Simulation summary

Compound, Symmetry, Functional, Remark, Result, measured
InGaTeO₆, P312, HSE06, -, calculated direct gap E_g^dir 3.61 eV; mass density 6.61 g cm⁻³; energy relative to the most stable decomposition products 15 meV atom⁻¹, -
spinel zinc rhodate, -, HSE06, -, calculated direct gap E_g^dir 2.90 eV, "band gap = 2.2 eV (spinel, approximate value)"
sodium hexafluoroarsenate(V), Cm, HSE06, -, calculated direct gap E_g^dir 8.15 eV, -
BrCl, P4122, HSE06, -, calculated direct gap E_g^dir 2.89 eV, -
CuMoF₆, P1̄, r²SCAN+U, -, calculated direct gap E_g^dir 0.99 eV, -
Nd₂TiO₂Se₃, C222₁, r²SCANh, 4f levels left out, calculated direct gap E_g^dir 1.22 eV, -
ThH₂Br₂, P4̄m2, HSE06, -, calculated direct gap E_g^dir 3.99 eV, -
NbO₂(CNO), C2, HSE06, -, calculated direct gap E_g^dir 3.52 eV, -